Calculated properties

formula  space group  system  method  remark  defect formation enthalpy ΔH$_f$ [eV]
TiMn2Al  Fm-3m  neutral Ti-on-Al antisite, 32-atom cell, from the pure elements  r²SCAN+rVV10  doubtful  0.8
Hf$_4$NbN$_5$  I4/m, No. 87  neutral Vac$_{N}$ (next to 5 Hf and 1 Nb), 30 atoms per supercell, pure elements as reference  WC  doubtful: it includes the strain energy of another functional's geometry  3.9
Nb$_3$V$_4$Sn$_2$  P$\bar{3}$m1, No. 164  neutral Sn$_{Nb}$ (next to 6 Sn and 8 V), 36 atoms per supercell, pure elements as reference  SevenNet-0 (machine-learned potential)  -  0.0
W$_2$IrPt  P4/mmm, No. 123  neutral Vac$_{Pt}$, 36 atoms per supercell, pure elements as reference  PET-OMat-S (machine-learned potential)  -  3.3
CoNi$_2$Ga$_6$  P$\bar{3}$m1, No. 164  neutral Vac$_{Ni}$, 36 atoms per supercell, pure elements as reference  hybrid DFT (HSE06)  doubtful: it includes the strain energy of another functional's geometry  1.1
Ba$_2$CaPd$_3$Bi$_4$  P$\bar{4}$m2, No. 115  neutral Pd$_{Bi}$ (site 2 of 3), 30 atoms per supercell, pure elements as reference  hybrid DFT (HSE06)  doubtful: it includes the strain energy of another functional's geometry  0.8
Fr2AgBiCl6  Fm-3m  neutral Cl vacancy, 30-atom cell, from the pure elements  hybrid DFT (HSE06)  doubtful: it includes the strain energy of another functional's geometry  2.8
Ca$_2$IrCuN  P4/mmm, No. 123  neutral Cu$_{i}$, 30 atoms per supercell, pure elements as reference  DFT (r2SCAN)  -  1.0